DFT results

compound	case	method	remark	Al-Ni bond length (min) [angstrom]	largest bonded Al–Ni distance [angstrom]	minimum Al–Al bond length [angstrom]	maximum Al–Al bond length [angstrom]	r(Al_surf–F_ads) [angstrom]
bare NiAl (110) substrate	surface Al atom (bonded to 6 Ni and 3 Al, and to F of the adsorbate; 0.2 Å above the adsorbate-free surface's top heavy atom; one of 4 alike) beside intact adsorbed WF6, adsorbate coverage of 1.08 per nm²	r²SCAN+rVV10	partly dissociated, with a bond stretched by over 18%; may be in another magnetic state; at best metastable, as a reacted form is lower	2.47	2.67	2.83	2.99	1.86